DFT results

The initial uptake of tetrakis(dimethylamido)hafnium after the inhibitor butylphosphonic acid (100 Pa; a layer with a one-molecule gap in each cell wherever it stays) on bare Ru(0001) surface relative to amorphous HfO2 with 6.7 OH nm⁻² (precursor at 10 Pa) was studied in transition-state theory on optB88-vdW//r2SCAN+rVV10 (no better than guessing on published processes) (remark: r2SCAN+rVV10 missed its lab check on sticking probabilities; first steps on ideal surfaces, not a film's selectivity; one patch of a glass that a learned potential made; the limits are for a further step that takes 1 s or no time; this approach missed its lab check on selectivity; uptake on HfO2 may be too high; uptake on Ru(0001) may be too low), where its lower bound on log10 of the ratio of uptake rates, Ru(0001) to HfO2, at 150 °C equals -53.8, its lower bound on log10 of the ratio of uptake rates, Ru(0001) to HfO2, at 250 °C equals -45.2, its upper limit of the log10 uptake-rate ratio Ru(0001)/HfO2 at 150 °C equals -10.5 and its upper limit of the log10 uptake-rate ratio Ru(0001)/HfO2 at 250 °C equals -10.2.